- diamond (carbon), zinc at an interstitial site (Zn_i): r2SCAN with HSE06 band edges spectral width of the emission at T = 300 K (h⁺ capture, initial q = 0) 0.35 eV
- La2Si2O7 (lanthanum disilicate) (#1), oxygen monovacancy (VO), at (0.64, 0.04, 0.01), Wyckoff 1a: r2SCAN with HSE06 band edges (remark: further charges may be stable) spectral width of the emission at T = 300 K (h⁺ capture, initial q = 0) 0.77 eV
- calcite-type scandium borate, fluorine on the oxygen site (FO): r2SCAN with HSE06 band edges spectral width of the emission at T = 300 K (h⁺ capture, initial q = 0) 0.74 eV
- Ba5V3O12F (P63/m), La on Ba's site, site 4f at 1/3 2/3 0.0: r2SCAN with HSE06 band edges (remark: further charges may be stable) spectral width of the emission at T = 300 K (h⁺ capture, initial q = 0) 0.44 eV
- 3R-tungsten diselenide, fluorine on the selenium site (FSe), at (0, 0, 0.25), Wyckoff 3a: r2SCAN+rVV10 with HSE06 band edges spectral width of the emission at T = 300 K (h⁺ capture, initial q = 0) 0.36 eV
- InAlTe3 (#9), tellurium monovacancy (VTe), at (0.39, 0.43, 0.65), Wyckoff 4a: r2SCAN+rVV10 with HSE06 band edges (remark: further charges may be stable) spectral width of the emission at T = 300 K (h⁺ capture, initial q = -1) 0.33 eV
- ThNF (R-3m), interstitial N: r2SCAN with HSE06 band edges spectral width of the emission at T = 300 K (e⁻ capture, initial q = 0) 0.67 eV
- Ba4TiN4 (P-1), N vacancy, site 2i at 0.08 0.64 0.14: r2SCAN with HSE06 band edges (remark: further charges may be stable) spectral width of the emission at T = 300 K (e⁻ capture, initial q = +2) 0.32 eV